1. amorphous SiO2 slab with an areal density of 4.1 OH per nm², etch step (*O)2SiF2 + HF(g) + HF(g) → (*O)SiF3 + *OH + HF(g) (HF breaking the Si-O back bond, with a second HF as the proton's relay), at a site where one Si atom starts bonded to F at 1.58, F at 1.58, O at 1.59, O at 1.61 Å, 1.45 nm² cell: ωB97M-V//r2SCAN+rVV10 (remark: not checked against measurements; one patch of a glass that a learned potential made; one site of one small amorphous model; the reference surface relaxed to a lower form; the surface is metastable, as it has a lower form) combined adsorption energy of the two reactant molecules before reaction (negative = exothermic) -1.00 eV, reaction energy ΔE = E(separated products) − E(separated reactants) -0.27 eV, ΔE (separated reactants → separated products, best site) -0.49 eV, energy of the adsorbed product state with respect to the separated reactants -0.93 eV
2. Si(100)-(2×1), with one F on each dimer atom, etch step (*Si)2(*SiF)SiF + H2O(g) + H2O(g) → (*Si)2(*SiF)Si(OH) + HF(g) + H2O(g) (H2O replacing F, with a second H2O as the proton's relay), 1.18 nm² cell: HSE06-D3(BJ)//r2SCAN+rVV10 with a ωB97M-V cluster correction (remark: not checked against measurements) combined adsorption energy E_ads of both molecules in the pre-reaction complex (negative if favourable) -1.06 eV, reaction energy ΔEr (free reactants → free products) 0.28 eV, energy change on forming the adsorbed products from the separated reactants -0.77 eV, total desorption energy of the two gaseous products 1.05 eV